Simulation summary

When one He atom in low-density a-SiO2 (in the limiting constriction of one cell, whose centre lies 2.83 Å from the nearest atom of the undistorted network, shortest contact 2.85 Å for He···O) is calculated with r2SCAN on r2SCAN+rVV10 geometries (remark: not checked against measurements; the glass is a bond-switching model; what the saddle joins is unconfirmed), the energy barrier for permeation from the gas phase to the highest saddle point on the most favourable path through the glass is 0.01 eV and the diffusion energy barrier ΔE_diff (top of the easiest pathway through the glass, with the lowest-energy site as zero) is 0.02 eV.

We ran r2SCAN+rVV10 on EtOH adsorbed on chlorinated rutile TiO2(110), with 2.6 terminal Cl and 2.6 bridging Cl per nm² (non-dissociative adsorption, θ = 0.87 nm⁻²) and found that its E_def(surface) is 0.36 eV, its E(adsorbate in adsorbed geometry) − E(relaxed free adsorbate) is 0.07 eV, its interaction energy of the strained adsorbate and surface in the distortion/interaction analysis is -2.05 eV and its nonlocal vdW term of the adsorption energy is -0.35 eV.

When the reaction Hf(OtBu)4 → C16H35HfO4* + H* (by C-H scission; Hf(OtBu)4 = tetrakis(tert-butoxo)hafnium) at a full inhibitor layer of butanethiol (bound by BuSH → C4H9S* + ½ H2; 6.1 per nm²) on pristine Cu(111) (surface cell area 1.48 nm²) is calculated with rev-vdW-DF2//r2SCAN+rVV10 (remark: not checked against measurements; a surface atom is drawn up, over an unknown barrier; from a constrained structure, not a true saddle), the transition-state energy relative to the separated reactants is 3.79 eV, the energy barrier with respect to the adsorbed state is 4.30 eV and the shift of the transition-state energy by the inhibitor, inhibited less uninhibited surface, each at its best site is 3.32 eV.

We ran optB88-vdW//rev-vdW-DF2 on CHC(CH)O* → CHC(C)O* + H* on Ru(10-15) (remark: not checked against measurements) and found that its reaction energy with each species adsorbed separately is -0.17 eV.